Computed values

GeBiSbTe4 (R3m), sheet, 2 layers by r²SCAN+rVV10 (remark: doubtful) -> electron affinity 4.42 eV
GaAlAsBi(11-20) (R3m, No. 160), t<sub>film</sub> = 10.8 Å by PBE+D3(BJ) -> electron affinity 4.20 eV
cubic diamond (C), (110) slab, 7.5-Å-thick slab passivated with hydrogen by GGA-PBE -> electron affinity 1.05 eV
icosahedral boron arsenide (B<sub>6</sub>As), (0001) slab, t<sub>film</sub> = 7.9 Å by HSE06 -> electron affinity 3.81 eV